Simulation summary

Formula; System; Theory; Remark; Result
reaction Ir(MeCp)(cod)(g) + 75/2 H2O2(g) → Ir(s) + 14 CO2(g) + 47 H2O(g); cod: 1,5-cyclooctadiene; ωB97M-V with measured sublimation enthalpies; this method missed its lab check; heat of reaction at 298 K (ΔH) -122.20 eV
amorphous In-Ga-Zn oxide (In:Ga:Zn = 5:1:3); "O atom (bonded to 2 Ga and 1 Zn; 3.30 Å from the defect) at an O vacancy (charge +2; the missing O was bonded to 1 Ga and 2 Zn; nearest metals Zn at 2.4 Å, Zn at 2.5 Å, Ga at 2.7 Å, In at 2.9 Å and Ga at 3.4 Å)"; HSE06 on r2SCAN geometries; "such values missed their lab check; a learned potential made the glass"; nuclear quadrupole coupling constant C_Q of ¹⁷O 5.49 MHz
EtSH adsorbed on α-cristobalite SiO2(101) with 4.9 F per nm²; coverage 0.61 per nm², intact; r2SCAN+rVV10; not checked against measurements; adsorbate binding energy Eb (more negative = stronger binding) -0.38 eV
gas-phase EI fragmentation pathway BBr3(CO) + e⁻ → BBr2(CO) + Br⁺ + 2e⁻; -; PBE0-D3(BJ)//ωB97X-D3(BJ); not checked against measurements; 0 K thermochemical limit for the reaction 14.38 eV